First-principles data

InGaZnO4 with an amorphous structure, O atom (bonded to 1 In, 1 Ga and 2 Zn; 2.71 Å from the defect) at interstitial H (charge -1; as H on metal; nearest metals In at 1.7 Å, Ga at 2.4 Å, In at 2.6 Å, In at 3.1 Å and In at 3.2 Å) by HSE06 on r2SCAN geometries (remark: such values missed their lab check; a learned potential made the glass; usually not the lowest form at this charge) → ¹⁷O NMR quadrupolar coupling parameter C_Q 1.92 MHz